AgNi<sub>2</sub>VS<sub>4</sub> (silver nickel vanadium sulfide) [P-42m] was studied in DFT (LDA) (remark: doubtful: the smearing may have much effect on the result), where its density of states within about 0.2 eV of the Fermi level equals 1.186 states/eV per atom and its largest spin moment on one atom equals 0.000 μB.
Within r2SCAN+SOC, Hf<sub>2</sub>Ge (hafnium germanide) [I4/mcm] (+1.6% biaxial strain in the (110) plane) (remark: doubtful) is found to have a density of states within about 0.2 eV of the Fermi level of 0.371 states/eV per atom.
Au<sub>2</sub>SnSb (gold tin antimonide) [P4/mmm] (+1.6% uniaxial strain along [110], other dimensions held) was studied in DFT (LDA), where its density of states within about 0.2 eV of the Fermi level equals 0.455 states/eV per atom and its mean Fermi velocity equals 11.13 10⁵ m/s.
CrPt<sub>6</sub>Al intermetallic [P4/mmm] (on the lattice of CrPt6In) was studied in DFT-PBEsol, where its density of states within about 0.2 eV of the Fermi level equals 1.161 states/eV per atom, its spin polarisation near the Fermi level equals 45.95 %, its largest spin moment on one atom equals 2.706 μB, its magnetocrystalline anisotropy (positive for an easy axis) equals -0.042 meV/atom, its magnetocrystalline anisotropy per volume (positive for an easy axis) equals -0.439 MJ/m³ and its orbital moment of the most magnetic element equals 0.138 μB.